r²SCAN run on ordered Zr0.5Ti0.5O2 (P2/c, no. 13) finished: vibrational free energy (50 K) = 73 meV/atom, vibrational free energy (100 K) = 72 meV/atom, vibrational free energy (200 K) = 66 meV/atom, vibrational free energy (298 K) = 53 meV/atom, vibrational free energy (600 K) = -23 meV/atom, vibrational free energy (1000 K) = -177 meV/atom
r²SCAN run on MgHgS2 (magnesium mercury sulfide) (R3m, no. 160) finished: strongest infrared line = 201 cm-1, strongest infrared line's intensity = 506 km/mol, total infrared intensity = 1521 km/mol, highest polar longitudinal frequency = 381 cm-1
r²SCAN run on TbOsGa3 (Pm-3m) finished: phonon energy below which half of the resistivity at 77 K lies = 12 meV
r²SCAN run on chalcopyrite In0.5Ga0.5P (I-42d, no. 122) finished: static permittivity = 12
PBEsol on HSE06 bands + spin-orbit coupling run on CdSiP2 (I-42d, no. 122), conduction electrons finished: drift mobility at 300 K (a) = 600 cm²/(V s), drift mobility at 300 K (c) = 360 cm²/(V s)
PBEsol + spin-orbit coupling run on 1T-SiTe2 (P-3m1, no. 164) finished: resistivity at 300 K (a) = 48 μΩ cm, resistivity at 300 K (c) = 190 μΩ cm
r2SCAN+U run on Fe2PdO5 (iron palladium oxide) (C2/c, no. 15) (remark: without LO-TO splitting) finished: top optical phonon = 669 cm-1
r2SCAN + spin-orbit coupling run on MgO (Fm-3m), electrons finished: highest power factor over relaxation time (300 K) = 2.5 ×10¹⁰ W/(m K² s), highest power factor over relaxation time (600 K) = 7.0 ×10¹⁰ W/(m K² s), highest power factor over relaxation time (900 K) = 13 ×10¹⁰ W/(m K² s)
r2SCAN+rVV10 run on C4H6O7Sr (P2_1, no. 4) finished: mean on site force constant (Sr) = 131 N/m, mean on site force constant (H) = 247 N/m, mean on site force constant (C) = 831 N/m, mean on site force constant (O) = 457 N/m
r²SCAN run on Sr3AlN3 (strontium aluminum nitride) (P6_3/m, no. 176) finished: rms displacement at 298 K (Sr, c) = 0.085 Å, rms displacement at 298 K (Sr, perpendicular to c) = 0.089 Å, rms displacement at 298 K (Al, c) = 0.078 Å, rms displacement at 298 K (Al, perpendicular to c) = 0.080 Å, rms displacement at 298 K (N, c) = 0.098 Å, rms displacement at 298 K (N, perpendicular to c) = 0.090 Å
r2SCAN + spin-orbit coupling run on Y2MgTe4 (yttrium magnesium telluride) (C2/m, no. 12), holes (remark: The undoped crystal's own electrons and holes change the coefficient by 10 μV/K or more up to 10¹⁸ per cm³ at 900 K, and the second set's often at heavier doping and lower temperature too. Those values hang on the gap, and on giving electrons and holes the same relaxation time. r2SCAN usually makes a gap too narrow. HSE06 gives these bands a gap of 1.25 eV) finished: highest power factor over relaxation time (300 K) = 5.8 ×10¹⁰ W/(m K² s), highest power factor over relaxation time (600 K) = 18 ×10¹⁰ W/(m K² s), highest power factor over relaxation time (900 K) = 31 ×10¹⁰ W/(m K² s)
r2SCAN+U run on MnCrSnO6 (manganese chromium tin oxide) (P4_2nm, no. 102) finished: mean on site force constant (Mn) = 402 N/m, mean on site force constant (Cr) = 374 N/m, mean on site force constant (Sn) = 413 N/m, mean on site force constant (O) = 240 N/m